DFT results

| Formula | Symmetry | System | Theory | Calculated band-gap energy [eV] |
|---|---|---|---|---|
| Pd3Cu2 | R-3m | at 8 GPa | HSE | 0.00 |
| trigonal sodium indium tin fluoride NaInSnF6 | #149 | - | HSE | 4.43 |